Simulation summary

## beta-Ga2O3 [C2/m], Zn on Ga's site next to interstitial Li, charge +1, spin 1/2, on the Ga site with 4 O at a mean 1.84 Å, about C1 symmetry, nucleus: Ga with 4 O at 1.82 to 1.89 Å, 3.24 Å from the atom with the most spin
DFT-HSE06 results
remark: the isotropic part lacks core polarization
principal value of A(⁶⁹Ga) closest to zero: -34.3 MHz
middle principal value of A(⁶⁹Ga) by magnitude: -35.3 MHz
⁶⁹Ga principal hyperfine coupling constant (largest in magnitude): -36.3 MHz